With rev-vdW-DF2, we obtain for the band of the antisymmetric P-H stretch of PH2 bonded to Ge (one mode per cell) at the reacting site after the step PH3(g) → PH2* + H* (at the two atoms of one dimer (bare Ge and bare Ge)) on Si(001)-2×1 surface without adsorbates (slab model with a cell area of 2.4 nm²) (remark: not checked against measurements; the product may have lower forms) an absolute IR intensity A per cell (E-field perpendicular to the surface) of 2.3 km/mol.